Compound	Space group	System	Method	Remark	Result
ordered GeS<sub>0.25</sub>Se<sub>0.75</sub>	R-3m	-	DFT (PBEsol)	-	E<sub>f</sub> -0.25 eV per atom
AlGaInP<sub>3</sub>	P3m1	-	SCAN+rVV10	-	electron band mass 0.15 m₀
PbSi<sub>3</sub>Sn<sub>6</sub>	R3m	same cell size and shape as Sn<sub>6</sub>GeSi<sub>3</sub>	PET-OMAD-S (machine-learned potential)	without LO-TO splitting	ω<sub>max</sub>(Γ) 364 1/cm
Ga<sub>2</sub>LaRh<sub>3</sub>	P6/mmm	-	mBEEF	-	atomic volume 17.3 Å^3/atom
AuInZr	F-43m	-	hybrid DFT (HSE06)	doubtful: it includes the strain energy of another functional's geometry	E<sub>f</sub> -0.57 eV per atom
Ca<sub>2</sub>GeSnZn<sub>2</sub>	P-6m2	-	DFT (PBEsol)	-	incompressibility 48 GPa
half-Heusler CdLiP	-	-	DFT (PBEsol)	-	atomic volume 18.4 Å^3/atom
CoNiSiZn	F-43m	-	DFT (r2SCAN)	doubtful	total magnetic moment per atom 0.34 μB/atom
AsHgP	P3m1	-	DFT (PBEsol)	-	incompressibility 19 GPa
TiRhCu	C2/c	+1.5% biaxial strain in the (010) plane	hybrid DFT (HSE06)	without LO-TO splitting	ω<sub>max</sub>(Γ) 268 1/cm
Sr3VPO8	R3m	at 10 GPa	vdW-DF-cx	-	calculated electronic band gap 3.88 eV
Cd<sub>5</sub>S<sub>2</sub>SeTe<sub>2</sub>	I-4m2	-	DFT (PBEsol)	-	electron band mass 0.06 m₀